formula & symmetry & theory & volume [Å³ per atom] \\
\hline
tetragonal Sc$_2$TeO$_6$ & P4$_2$/mnm & r2SCAN meta-GGA & 11.8 \\